First-principles data

r²SCAN+D3(BJ) run on Pt₂Se₃Te (P2₁/m), two-dimensional crystal, 3 layers finished: avg. NN distance r_NN = 2.538 Å, thickness between the outermost atoms = 29.60 Å, average interlayer spacing = 10.63 Å
DFT (PBEsol) run on Rh₂FeGe (100) (I4/mmm), 5.9 Å film finished: avg. NN distance r_NN = 2.551 Å, film thickness (nucleus to nucleus) = 4.087 Å, shortest interatomic distance = 2.518 Å
HSE06 hybrid DFT run on BaCdO2 (Pnma), (001) surface, 6.0 Å film finished: avg. NN distance r_NN = 2.203 Å, film thickness (nucleus to nucleus) = 4.954 Å, shortest interatomic distance = 2.084 Å
r2SCAN meta-GGA run on Mo₂Nb (10-10) (P-3m1), 3.9 Å film finished: avg. NN distance r_NN = 2.493 Å, film thickness (nucleus to nucleus) = 2.429 Å, shortest interatomic distance = 2.386 Å
HSE06 hybrid DFT run on BiTl₅Te₄ (110) (C2/m), 8.8 Å film finished: avg. NN distance r_NN = 3.082 Å, film thickness (nucleus to nucleus) = 8.144 Å, shortest interatomic distance = 2.875 Å
r2SCAN meta-GGA run on Zn₄Ru (110) (I4/m), 17.7 Å film finished: avg. NN distance r_NN = 2.575 Å, film thickness (nucleus to nucleus) = 16.62 Å, shortest interatomic distance = 2.483 Å
r2SCAN meta-GGA run on MgTiZn2 (Fm-3m), (110) surface, 8.9 Å film finished: avg. NN distance r_NN = 2.675 Å, film thickness (nucleus to nucleus) = 7.185 Å, shortest interatomic distance = 2.603 Å
r²SCAN+D3(BJ) run on NbZrHfS₆ (P312), two-dimensional crystal, 2 layers finished: avg. NN distance r_NN = 2.500 Å, thickness between the outermost atoms = 8.823 Å, average interlayer spacing = 5.869 Å
r2SCAN meta-GGA run on ZnPt₅Ta₄ (101) (P4/mmm), 5.6 Å film finished: avg. NN distance r_NN = 2.660 Å, film thickness (nucleus to nucleus) = 4.843 Å, shortest interatomic distance = 2.627 Å
r2SCAN meta-GGA run on BaPt3 (R-3m), (10-10) surface, 5.2 Å film finished: avg. NN distance r_NN = 2.675 Å, film thickness (nucleus to nucleus) = 4.795 Å, shortest interatomic distance = 2.519 Å
DFT (PBEsol) run on TaRu2Ge, (100) film, about 8 Å thick (on the ordered crystal's own axes), with Fe for the outermost Ru finished: avg. NN distance r_NN = 2.546 Å, thickness between the outermost atoms = 6.159 Å, distance from a substituent to the closest unsubstituted atom of the slab = 2.483 Å
DFT (PBEsol) run on Ni₈PtCo₂ (100) (C2/m), 6.1 Å film finished: avg. NN distance r_NN = 2.367 Å, film thickness (nucleus to nucleus) = 5.258 Å, shortest interatomic distance = 2.318 Å